compound	space group	functional	result
Al2Fe	Fd-3m, no. 227	r²SCAN	bulk modulus 115 GPa
Mn2NbZr	P4/mmm, no. 123	r²SCAN	mean Bader charge (Zr) 0.94 e; mean Bader charge (Nb) 0.36 e; mean Bader charge (Mn) -0.65 e